Computed values

Task: estimate the r2SCAN result for sigma-5 (310)[001] symmetric tilt grain boundary in fcc Cu with Zn impurity (substitutional at a Cu site 1.1 Å from the GB plane, one solute per 0.81 nm²) (remark: this method missed its lab check).
Answer: segregation energy ΔE_seg from a bulk Cu substitutional site (negative if bound) -0.09 eV

Q: What does harmonic transition-state theory on optB88-vdW//rev-vdW-DF2 give for the reaction cyclo[C(C)CHCHCHCH]* → CHCHCHCHCC* on Mo(110) (remark: the same calculation in rev-vdW-DF2 missed its lab check on barriers)?
A: The 200 °C forward rate constant, log10(k/s⁻¹) is 9.0, the 300 °C forward rate constant, log10(k/s⁻¹) is 9.7, the 400 °C forward rate constant, log10(k/s⁻¹) is 10.2 and the lg(k_rev/s⁻¹) at 300 °C is 4.7.